Calculated properties

At the r²SCAN+rVV10 level, triclinic Fe4SnSe3S2 in P1 shows a largest atomic moment of 3.00 μB, a magnetisation of 0.00 T and a size of the spin polarisation at Fermi level of 0.00 %. According to r²SCAN, BaOs2O6 in P4/m has a largest atomic moment of 0.90 μB, a magnetisation of 0.00 T, a size of the spin polarisation at Fermi level of 0.00 % and a lead of parallel spins over the best other order of -135 meV per magnetic atom.